First-principles data

According to HSE06 hybrid DFT, one F atom replacing one O atom in a-InGaZnO4 (O site, original bond lengths Zn–O 1.97 Å, Ga–O 2.01 Å, In–O 2.11 and 2.54 Å) (remark: a learned potential made the glass; not checked against measurements; one site in one model) has a Fermi level, counted upwards from the conduction band minimum, at which the ion takes two electrons and parts into a neutral O vacancy and a distant ion (charge +1) of 0.50 eV.